First-principles data

Task: estimate the DFT (PBEsol) result for Re substituting for Sn in rock-salt SnTe (space group Fm-3m) (1 in 16) (remark: doubtful).
Answer: net magnetic moment of the simulation cell (spin only) 1.001 μB

Task: estimate the PET-OMAD-S (machine-learned potential) result for neutral antisite Au on the Al sublattice in tetragonal Au2Al (space group No. 141) (Au-rich limit, 30-atom supercell).
Answer: formation energy E_f 0.13 eV